We ran r²SCAN+rVV10 on the P6/mmm BaAg₅ (10-10)/P6₃mc aluminum nitride (10-10) interface, coincidence cell 2 (remark: this method failed a lab check: work of separation) and found that its work of separation is 1.39 J/m^2.
We ran r²SCAN+rVV10 on R-3m KLaTe2(10-11) on P42/mnm GeO2(100) and found that its work of separation is 0.582 J/m^2, its minimum interfacial distance is 2.44 Å and its interface dipole potential is -1.93 eV.
We ran r²SCAN+rVV10 with HSE06 band edges on P63mc AlN(10-10) on P63mc InN(10-10) and found that its valence band discontinuity ΔEv (positive if higher in the film) is -1.31 eV and its conduction band discontinuity ΔEc (positive if higher in the film) is 3.65 eV. As measured, the interface of AlN with InN has a valence band offset of 1.75 eV (in size, approximately corrected for piezoelectric fields; core-level strain shift neglected, large lattice mismatch, XPS). As measured, the interface of InN with AlN has a conduction band offset of 2.4 eV (in size, (000-1) face, InN on AlN(000-1), photoemission).
When the P4₂/nmc zirconia (101)/P-3m1 tin disulfide (0001) interface is calculated with r²SCAN+rVV10, the work of separation is 0.486 J/m^2, the minimum interfacial distance is 3.03 Å and the interface dipole potential is 0.662 eV.